According to DFT-r2SCAN, a (311)-oriented slab of IrSn$_2$ (thickness of about 8 Å, with substitution of the outermost Sn by Ga) has a work function of 4.6 eV. At the DFT-HSE06 level, Cl substituting for Te in Hg2SeTe (space group P-4m2) (12.5% Cl) shows a calculated gap between filled and empty levels of 0.000 eV. According to BLYP, B$_{i}$[0] in Mg$_3$Ir$_2$RhIn$_3$ (space group P$\bar{6}$2m, No. 189) (27-site supercell) has a density of states within about 0.4 eV of the Fermi level of 0.403 states/eV per atom. According to DFT-HSE06, v$_{Be}$[0] in BeCd$_3$S$_2$Te$_2$ (space group R3m, No. 160) (32-site supercell) has a calculated widest gap near the Fermi level of 0.481 eV, a calculated gap between filled and empty levels of 0.000 eV and a largest spin moment on one atom of 0.260 μB.